When Bi_Pb (next to 5 S and 1 Se) in ordered PbS0.75Se0.25 (space group Cmmm) (1/16 substitution) is calculated with HSE06, the calculated maximum gap around the Fermi energy is 0.622 eV and the calculated energy separation between the highest filled and lowest empty states is 0.000 eV.